Simulation summary

Calculations on a neutral In vacancy (site 2 of 3) in ScIn3GaN5 (space group R3m) (30-atom cell, from the pure elements) with mBEEF (remark: doubtful: it includes the strain energy of another functional's geometry) yield a formation energy of 5.69 eV.
Calculations on a neutral Va_{In} center (site 1 of 2) in trigonal In4GaAlN6 (space group P3) (36-site supercell, all Δμ = 0 relative to the elemental phases) with r²SCAN+D3(BJ) (remark: doubtful: it includes the strain energy of another functional's geometry) yield a formation energy of 6.52 eV.
With HSE06 hybrid DFT, we obtain for a neutral Va_{Ca} center in tetragonal Ca2Pd9Bi (space group P4/mmm) (24-site supercell, all Δμ = 0 relative to the elemental phases) (remark: doubtful: it includes the strain energy of another functional's geometry) a formation energy of 4.34 eV.
Calculations on a neutral Mo vacancy in Zr2WMoC4 (space group P2/m) (32-atom cell, from the pure elements) with DFT (PBEsol) yield a formation energy of 4.76 eV.
With r2SCAN meta-GGA, we obtain for a neutral Na_{Ba} center in cubic NaBaHgBi (space group F-43m) (32-site supercell, all Δμ = 0 relative to the elemental phases) a formation energy of 1.95 eV.
Calculations on a neutral Va_{O} center (site 3 of 8) in monoclinic ordered Ba0.25Sr0.75ZrO3 (space group Pm) (40-site supercell, all Δμ = 0 relative to the elemental phases) with GAM (remark: doubtful: it includes the strain energy of another functional's geometry) yield a formation energy of 6.07 eV.
With r2SCAN meta-GGA, we obtain for a neutral Se_{Sn} center (site 2 of 2) in monoclinic Pb3Sn2SeTe4 (space group Cm) (30-site supercell, all Δμ = 0 relative to the elemental phases) a formation energy of 1.45 eV.
With PET-OMAD-S (machine-learned potential), we obtain for a neutral In-on-Au antisite (next to 1 Bi, 6 In and 1 Sn) in Au2In2SnBi (space group R3m) (24-atom cell, from the pure elements) a formation energy of 1.00 eV.
Calculations on a neutral Ir-on-Ga antisite in Sc3Ir2Ga3 (space group P31m) (24-atom cell, from the pure elements) with r2SCAN meta-GGA yield a formation energy of 0.06 eV.
Calculations on a neutral Va_{Cu} center (site 2 of 3) in hexagonal AuCu6Sn5 (space group P-6m2) (36-site supercell, all Δμ = 0 relative to the elemental phases) with r2SCAN meta-GGA yield a formation energy of 0.51 eV.
With MACE-MPA-0 (machine-learned potential), we obtain for a neutral Va_{Tl} center (site 1 of 2) in monoclinic Tl2BiAsTe4 (space group P2/m) (32-site supercell, all Δμ = 0 relative to the elemental phases) (remark: doubtful: the cell's symmetry or starting geometry may have kept it from a lower structure) a formation energy of 0.60 eV.
Calculations on a neutral C interstitial in V3Pd2 (space group I4/mmm) (25-atom cell, from the pure elements) with OFR2 (remark: doubtful: it includes the strain energy of another functional's geometry) yield a formation energy of -0.42 eV.